Computed values

surface Co(CO)3(NO) splitting into Co(CO)3 and NO, all adsorbed, on Co/Si-terminated CoSi(100) precovered with 12.8 H per nm², A = 1.17 nm² by harmonic transition-state theory on r²SCAN+rVV10//rev-vdW-DF2 (remark: the same calculation in rev-vdW-DF2 missed its lab check on clean surfaces' barriers; the layer rearranges into a higher form than its reference, and a lower one may exist; only an estimate, as no saddle converged; the slab's lower magnetic state isn't used; may be too fast, as any rise to the separated fragments isn't counted; further bonds break past the saddle) => log10 of the probability of reaction per impinging gas molecule at 300 °C, provided the layer does not block it -4.9
the reaction NiCl2* → NiCl* + Cl* on Si-terminated NiSi2(111) precovered with 7.8 H per nm², 1.15 nm² cell by harmonic transition-state theory on RPBE//rev-vdW-DF2 (remark: the layer rearranges into a higher form than its reference, and a lower one may exist) => log10 of the probability of reaction per impinging gas molecule at 300 °C, provided the layer does not block it 0.0